DFT results

| formula | space group | method | result |
|---|---|---|---|
| (001)-oriented Fe₃Pb surface | Pmmn, no. 59 | DFT-r2SCAN | surface energy per unit area 0.72 J/m^2 |
| Co₃(C₂O₄)(SeO₃)₂ | C2/m, no. 12 | r²SCAN+rVV10 | mass per unit volume 4.27 g/cm3; E_hull (compound itself excluded from the hull) 102 meV atom⁻¹; atomization energy per atom 4.89 eV atom⁻¹ |